Simulation summary

At the HISS level, an O vacancy with added 2 Cl near the interface of amorphous SiO2 on amorphous InGaZnO4 (1.3 Å into the amorphous InGaZnO4 from interface 1) (remark: one site in one model; a metastable level in HSE06; its depth differs with its charge; the same calculation in HSE06 missed its lab check) shows a (+1/0) charge transition level above the VBM of amorphous InGaZnO4 of 1.57 eV.